SiH₃SiH₂ on the Co/Si-terminated (100) surface of CoSi at an initial Cl coverage of 8.5 atoms nm⁻², simulation cell of 1.17 nm² in the surface plane by RPBE//rev-vdW-DF2 (remark: the same calculation in rev-vdW-DF2 missed its lab check on clean surfaces; the surface itself rearranges; the layer rearranges into a higher form than its reference, and a lower one may exist) => E_f (vs. SiH₄(g), H₂(g)) 2.31 eV, weakening of adsorption relative to the clean surface (positive if weaker) 3.82 eV